V2O5 (C2/m)
functional: r2SCAN+rVV10
energy gain on self-trapping of an excess electron: 0.32 eV
depth of the electron polaron state below the conduction band minimum: 0.84 eV

Ca3TeO6 (P21/c)
functional: r²SCAN
energy gain on self-trapping of an excess electron: 0.99 eV
depth of the electron polaron state below the conduction band minimum: 2.53 eV
self-trapping energy of a metal- or metalloid-centered electron polaron: 0.99 eV

La2TaO5(OH) (P21)
functional: r²SCAN
energy gain on self-trapping of an excess electron: 0.73 eV
depth of the electron polaron state below the conduction band minimum: 1.81 eV
E_CBM − E_level for an electron self-trapped on tantalum: 1.81 eV

LuSiO₃ (P4₁2₁2)
functional: r²SCAN
energy gain on self-trapping of an excess electron: 1.01 eV
depth of the electron polaron state below the conduction band minimum: 2.41 eV
self-trapping energy of a metal- or metalloid-centered electron polaron: 1.01 eV

Sr2CeZrO6 (R3)
functional: r²SCAN
energy gain on self-trapping of an excess electron: 0.86 eV
depth of the electron polaron state below the conduction band minimum: 1.65 eV
self-trapping energy of a metal- or metalloid-centered electron polaron: 0.86 eV

TaIrO₄ (C2/c)
functional: r²SCAN
energy gain on self-trapping of an excess electron: 0.16 eV
depth of the electron polaron state below the conduction band minimum: 1.02 eV

Tl₂Si₂O₇ (C2/m)
functional: r²SCAN
remark: no self-trapped carrier was found
energy gain on self-trapping of an excess electron: 0.00 eV

Ti₄YSrBaRbO₁₂ (P2/c)
functional: r²SCAN
energy gain on self-trapping of an excess electron: 0.83 eV
depth of the electron polaron state below the conduction band minimum: 1.97 eV
E_CBM − E_level for an electron self-trapped on titanium: 1.97 eV

MoTl₂O₆ (C2/c)
functional: r²SCAN
remark: no self-trapped carrier was found
energy gain on self-trapping of an excess electron: 0.00 eV

ilmenite-type TiZnO₃ (R-3)
functional: r²SCAN
energy gain on self-trapping of an excess electron: 0.51 eV
depth of the electron polaron state below the conduction band minimum: 1.30 eV
E_CBM − E_level for an electron self-trapped on titanium: 1.30 eV

scheelite-type WBaO₄
functional: r²SCAN
energy gain on self-trapping of an excess electron: 1.02 eV
depth of the electron polaron state below the conduction band minimum: 2.66 eV
E_CBM − E_level for an electron self-trapped on tungsten: 2.66 eV

β-K2SO4-type MoRb₂O₄
functional: r²SCAN
energy gain on self-trapping of an excess electron: 1.07 eV
depth of the electron polaron state below the conduction band minimum: 2.37 eV
E_CBM − E_level for an electron self-trapped on molybdenum: 2.37 eV

Al₃NbO₁₂P₂ (P2/c)
functional: r²SCAN
energy gain on self-trapping of an excess electron: 1.16 eV
depth of the electron polaron state below the conduction band minimum: 2.41 eV
E_CBM − E_level for an electron self-trapped on niobium: 2.41 eV

SnTiO₃ (R-3)
functional: r2SCAN+rVV10
energy gain on self-trapping of an excess electron: 0.38 eV
depth of the electron polaron state below the conduction band minimum: 1.03 eV

Al₃Ga₃Au₄Ag₂O₁₂ (Pc)
functional: r²SCAN
remark: no self-trapped carrier was found
energy gain on self-trapping of an excess electron: 0.00 eV

Zr4O6(OH)4·H2O (C2/c)
functional: r2SCAN+rVV10
energy gain on self-trapping of an excess electron: 0.33 eV
depth of the electron polaron state below the conduction band minimum: 0.97 eV

Cs2Rb2NaSnWO3F9 (R3m)
functional: r²SCAN
energy gain on self-trapping of an excess electron: 1.68 eV
depth of the electron polaron state below the conduction band minimum: 3.80 eV
self-trapping energy of a metal- or metalloid-centered electron polaron: 1.68 eV

Hf2GeO6 (I41/a)
functional: r²SCAN
energy gain on self-trapping of an excess electron: 0.89 eV
depth of the electron polaron state below the conduction band minimum: 2.52 eV
self-trapping energy of a metal- or metalloid-centered electron polaron: 0.89 eV

Ti₂TaNb₂O₁₉P₃ (P1)
functional: r²SCAN
energy gain on self-trapping of an excess electron: 0.30 eV
depth of the electron polaron state below the conduction band minimum: 0.81 eV

Al₅Ag₆Si₆BO₂₄ (P1)
functional: r²SCAN
remark: no self-trapped carrier was found
energy gain on self-trapping of an excess electron: 0.00 eV

MgWO₄·H₂O (C2/c)
functional: r²SCAN
energy gain on self-trapping of an excess electron: 1.22 eV
depth of the electron polaron state below the conduction band minimum: 2.77 eV
E_CBM − E_level for an electron self-trapped on tungsten: 2.77 eV

MoO3 (P2/c)
functional: r²SCAN
remark: no self-trapped carrier was found
energy gain on self-trapping of an excess electron: 0.00 eV

NaTaMoO6 (C2/c)
functional: r²SCAN
energy gain on self-trapping of an excess electron: 1.09 eV
depth of the electron polaron state below the conduction band minimum: 2.42 eV
self-trapping energy of a metal- or metalloid-centered electron polaron: 1.09 eV